First-principles data

With harmonic transition-state theory on r2SCAN+rVV10//rev-vdW-DF2, we obtain for CH$_{3}$CH$_{2}$I* → CH$_{2}$CH$_{2}$I* + H* on Pt(111) (remark: the same calculation in rev-vdW-DF2 missed its lab check on barriers; further bonds break past the saddle) a log10 of the forward rate constant in s⁻¹ at 200 °C of 11.1, a log10 of the forward rate constant in s⁻¹ at 300 °C of 11.3, a log10 of the forward rate constant in s⁻¹ at 400 °C of 11.5, a log₁₀(k_−1/s⁻¹), reverse step, per site with θ = 1 for each reacting adsorbate, T = 300 °C of 9.1 and a common logarithm of the reaction probability per molecule striking the surface from the gas at 300 °C of 0.0.
Calculations on the reaction Al(CH3)2Cl* → Al(CH3)2* + Cl* on Al/Sc-terminated Al3Sc(111) precovered with 2.5 Me-amd per nm² (2.03 nm² cell, Me-amd: N,N'-dimethylacetamidinate) with harmonic transition-state theory on RPBE//rev-vdW-DF2 (remark: may be too fast, as any rise to the separated fragments isn't counted; the reactant is unbound in this method, so this means little) yield a log10 of the forward rate constant in s⁻¹ at 200 °C of 6.5, a log10 of the forward rate constant in s⁻¹ at 300 °C of 7.5 and a log10 of the forward rate constant in s⁻¹ at 400 °C of 8.2.
With harmonic transition-state theory on r2SCAN+rVV10//rev-vdW-DF2, we obtain for the reaction NH3* → NH2* + H* on Rh(111) precovered with 11.9 F per nm² (1.01 nm² cell) (remark: the same calculation in rev-vdW-DF2 missed its lab check on clean surfaces' barriers; the slab's lower magnetic state isn't used) a log10 of the forward rate constant in s⁻¹ at 200 °C of -12.6, a log10 of the forward rate constant in s⁻¹ at 300 °C of -8.1 and a log10 of the forward rate constant in s⁻¹ at 400 °C of -5.0.
Calculations on the reaction Al(hfac)Cl2* → AlCl2* + hfac* on Al/Cu-terminated θ-CuAl2(101) (hfac: hexafluoroacetylacetonate) with harmonic transition-state theory on rev-vdW-DF2 (remark: this method missed its lab check on barriers; the surface itself rearranges; DFT didn't follow the whole path) yield a log10 of the forward rate constant in s⁻¹ at 200 °C of 3.0, a log10 of the forward rate constant in s⁻¹ at 300 °C of 4.7, a log10 of the forward rate constant in s⁻¹ at 400 °C of 6.0 and a log₁₀(k_−1/s⁻¹), reverse step, per site with θ = 1 for each reacting adsorbate, T = 300 °C of 7.7.
Calculations on Zr(CH$_{3}$O)(CH$_{3}$)(ads) → Zr(CH$_{3}$O)(ads) + CH$_{3}$(ads) on ZrSi$_{2}$(021) (Si termination, axis order c < a < b) with harmonic transition-state theory on optB88-vdW//rev-vdW-DF2 (remark: the same calculation in rev-vdW-DF2 missed its lab check on barriers) yield a log10 of the forward rate constant in s⁻¹ at 200 °C of 10.2, a log10 of the forward rate constant in s⁻¹ at 300 °C of 10.6, a log10 of the forward rate constant in s⁻¹ at 400 °C of 11.0 and a log₁₀(k_−1/s⁻¹), reverse step, per site with θ = 1 for each reacting adsorbate, T = 300 °C of 4.3.
Calculations on the decomposition of surface-bound Mo(CO)6 to surface-bound Mo(CO)5 and CO on silicon-terminated Mo5Si3(110) with harmonic transition-state theory on rev-vdW-DF2 (remark: this method missed its lab check on barriers) yield a log10 of the forward rate constant in s⁻¹ at 200 °C of 6.2, a log10 of the forward rate constant in s⁻¹ at 300 °C of 7.2, a log10 of the forward rate constant in s⁻¹ at 400 °C of 7.8 and a common logarithm of the reaction probability per molecule striking the surface from the gas at 300 °C of -6.4.
With harmonic transition-state theory on optB88-vdW//rev-vdW-DF2, we obtain for the elementary step CO$_{2}$* → CO* + O* on CoAl(110) (Al/Co termination) precovered with 6.6 CO nm⁻² (0.91 nm² cell) (remark: the same calculation in rev-vdW-DF2 missed its lab check on clean surfaces' barriers; the layer rearranges into a higher form than its reference, and a lower one may exist) a log10 of the forward rate constant in s⁻¹ at 200 °C of 10.1, a log10 of the forward rate constant in s⁻¹ at 300 °C of 10.6, a log10 of the forward rate constant in s⁻¹ at 400 °C of 11.0 and a log₁₀(k_−1/s⁻¹), reverse step, per site with θ = 1 for each reacting adsorbate, T = 300 °C of -2.0.
Calculations on decomposition of adsorbed SiH(CH$_{3}$)$_{3}$ to adsorbed SiH(CH$_{3}$)$_{2}$ and adsorbed CH$_{3}$ on Mo(110) with 8.0 preadsorbed Cl atoms per nm² (1.12 nm² cell) with harmonic transition-state theory on r2SCAN+rVV10//rev-vdW-DF2 (remark: the same calculation in rev-vdW-DF2 missed its lab check on clean surfaces' barriers; the barrier may be too high, as the path starts above the reactants' lowest state; the layer rearranges into a higher form than its reference, and a lower one may exist; may be too fast, as any rise to the separated fragments isn't counted) yield a log10 of the forward rate constant in s⁻¹ at 200 °C of -14.8, a log10 of the forward rate constant in s⁻¹ at 300 °C of -10.4, a log10 of the forward rate constant in s⁻¹ at 400 °C of -7.4 and a log10 γ (reaction probability per gas-phase collision with the surface, no blocking by the layer, 300 °C) of -23.1.